First-principles data

## lead tin selenide PbSnSe<sub>2</sub> in R-3m
r²SCAN+rVV10 results
remark: doubtful: it includes the strain energy of another functional's geometry
ΔE<sub>f</sub>: -0.55 eV per atom

## WReS<sub>2</sub>Se<sub>2</sub> in P-6m2
DFT-r2SCAN results
remark: doubtful: it includes the strain energy of another functional's geometry
ΔE<sub>f</sub>: -0.45 eV per atom

## Ni<sub>3</sub>Cu<sub>3</sub>Sn<sub>2</sub> intermetallic in Pmm2
MACE-MPA-0 (machine-learned potential) results
ΔE<sub>f</sub>: -0.09 eV per atom

## BiAsSeTe2, sheet
WC results
ΔE<sub>f</sub>: -0.12 eV per atom

## La<sub>2</sub>Ni<sub>8</sub>ZnGa intermetallic in P-6m2
MACE-MPA-0 (machine-learned potential) results
ΔE<sub>f</sub>: -0.38 eV per atom

## tantalum niobium nitride Ta<sub>3</sub>Nb<sub>4</sub>N<sub>7</sub> in I4/mmm, I4/mmm order with 19% unlike pairs
PET-OMat-S (machine-learned potential) results
ΔE<sub>f</sub>: -0.96 eV per atom

## LaNbO4 in P-4m2
MACE-MPA-0+D3(BJ) (machine-learned potential) results
ΔE<sub>f</sub>: -2.99 eV per atom

## Y2Sc4InN7 in Cm
DFT (LDA) results
ΔE<sub>f</sub>: -1.88 eV per atom

## Ga4AsSb2P in Pm
DFT-r2SCAN results
ΔE<sub>f</sub>: -0.29 eV per atom

## hafnium titanium vanadium oxide HfTi<sub>2</sub>VO<sub>8</sub> in Cm
DFT-PBEsol results
ΔE<sub>f</sub>: -3.07 eV per atom

## hafnium vanadium titanium silicide HfVTi<sub>2</sub>Si<sub>4</sub> in Pmm2
DFT-PBE results
ΔE<sub>f</sub>: -0.44 eV per atom

## ordered Mg<sub>0.5</sub>Hg<sub>0.5</sub>S<sub>5</sub> in C2/m
DFT (LDA) results
ΔE<sub>f</sub>: -0.25 eV per atom

## vanadium antimonide V<sub>3</sub>Sb<sub>2</sub> in R-3m
DFT-PBE results
ΔE<sub>f</sub>: -0.15 eV per atom

## lead zirconium tin oxide Pb<sub>2</sub>ZrSnO<sub>6</sub> in P4/mmm
DFT-PBE results
ΔE<sub>f</sub>: -1.93 eV per atom

## ZrTi2SnS8 in P2
DFT (LDA) results
remark: doubtful: it includes the strain energy of another functional's geometry
ΔE<sub>f</sub>: -1.21 eV per atom

## Na<sub>12</sub>In<sub>2</sub>CuAgO<sub>8</sub> in Amm2
MACE-MPA-0 (machine-learned potential) results
ΔE<sub>f</sub>: -1.19 eV per atom

## RbDyPdO3 in Imm2
MACE-MPA-0 (machine-learned potential) results
ΔE<sub>f</sub>: -1.88 eV per atom

## Dy2Ni12As7 in P-6
DFT-PBE results
ΔE<sub>f</sub>: -0.53 eV per atom

## lanthanum germanide La<sub>2</sub>Ge in P6<sub>3</sub>/mmc
DFT-PBEsol results
ΔE<sub>f</sub>: -0.58 eV per atom

## gallium aluminum nitride GaAl<sub>2</sub>N<sub>3</sub> in Cm, Cm order with 39% unlike pairs
PBEsol+D3 results
remark: doubtful: it includes the strain energy of another functional's geometry
ΔE<sub>f</sub>: -1.42 eV per atom

## NbSiC<sub>2</sub> in P6<sub>3</sub>mc
DFT-PBE results
ΔE<sub>f</sub>: 0.10 eV per atom

## LaPt<sub>2</sub>GeSn in Pmm2
PET-MAD-S 1.6 (machine-learned potential) results
ΔE<sub>f</sub>: -0.98 eV per atom

## ZrSiO4 in F-43m
DFT-PBE results
ΔE<sub>f</sub>: -3.04 eV per atom
lab value: ZrSiO4 (phase not stated): formation enthalpy = -2022.1 kJ/mol, or -3.493 eV/atom (298 K)

## barium hafnium lead oxide Ba<sub>2</sub>HfPbO<sub>6</sub> in P4/mmm
vdW-DF-cx results
ΔE<sub>f</sub>: -2.79 eV per atom